- 2H-MoS2 (space group P63/mmc), O on S's site next to Ti on Mo's site, 2H polytype, at the measured lattice, charge 0: r2SCAN Bader charge of one S atom 2.4 Å from the defect center -0.69 e, 2-atom average of the Mo net atomic charge (Bader) at 2.4 Å from the defect center 1.40 e, 2-atom average of the S net atomic charge (Bader) at 2.7 Å from the defect center -0.72 e, 2-atom average of the S net atomic charge (Bader) at 3.2 Å from the defect center -0.71 e, 2-atom average of the Mo net atomic charge (Bader) at 3.4 Å from the defect center 1.26 e, 2-atom average of the S net atomic charge (Bader) at 3.4 Å from the defect center -0.64 e
- gas-phase dissociative ionization e⁻ + Pt(MeCp)Me2(NH2) → PtMe2(NH2)⁺ + MeCp + 2 e⁻: PBE0-D3(BJ)//ωB97X-D3(BJ) (remark: not checked against measurements) thermochemical threshold at 0 K 9.76 eV
- aqueous oxidation of the Si-Si bond of Si(OH)3-SiH2PH2 (a cluster model of phosphorus-doped silicon) by HO2⁻, reactants plus 3 explicit H2O, etchant conc. 1 M, multistep oxidative route: PBE0-D3(BJ)/SMD//B3LYP-D4 (remark: this method missed its lab check) Gibbs free energy of activation ΔG‡ at 25 °C for the greatest climb from the reactants or any previously reached minimum 42.0 kJ mol⁻¹, log₁₀(k_TST/s⁻¹) per bond (25 °C, [etchant] = 1 M) 5.4
- 1L NbOCl₂ (NbOI₂-type) with a neutral 180° domain wall, at +4% strain along the metal-oxygen chain axis with the other axis held, started between two pairs of chains, two walls per 2 cells: r2SCAN+rVV10 (remark: not checked against measurements; the wall may be at a saddle, and functionals differ widely) σDW (negative if stripe domains are more stable) 0.07 meV/Å, maximum polar displacement within a domain as a fraction of the single-domain value 1
- zinc-blende ZnSe (space group F4̄3m), rhodium replacing zinc (Rh_Zn): DD-RSH-CAM PL band width W(300 K) for hole capture by the -1 state 0.34 eV
- Pb monomer on Al(111): r2SCAN+rVV10 nearest-neighbor Al distance at the lowest-energy site 2.84 Å, perpendicular height over the clean surface's highest atom, in the most favorable site 2.28 Å, magnitude of the adatom's Hirshfeld magnetic moment (spin only) at the lowest-energy site 0.00 μB, hcp−fcc hollow-site energy difference 0.006 eV
- alpha-quartz GeO₂ (space group P3₁21), sulfur replacing oxygen (S_O), total magnetization (μB): 0 for q = +2, 1 for q = +1, metastable minimum for q = +1: HSE06 (remark: it has rearranged away from the named sites; the same atoms are lower as another defect) (+2/+1) level relative to the valence band maximum 3.05 eV, (+2/+1) level's depth below the conduction band minimum 2.53 eV
- amorphous Ga-Zn oxide (Ga:Zn = 1:1), Zn atom (neighbours O at 1.93, 2.04, 2.13 and 2.45 Å; H at 1.68 Å; nearest metal Ga at 2.86 Å; 1.68 Å from the defect) at interstitial H (charge -1; as H on metal; nearest metals Zn at 1.7 Å, Ga at 1.8 Å, Zn at 3.1 Å, Zn at 3.2 Å and Ga at 3.2 Å): HSE06 on r2SCAN geometries (remark: such values missed their lab check; a learned potential made the glass; usually not the lowest form at this charge) C_Q (e²qQ/h) of ⁶⁷Zn -22.8 MHz, asymmetry parameter η of the electric field gradient tensor 0.70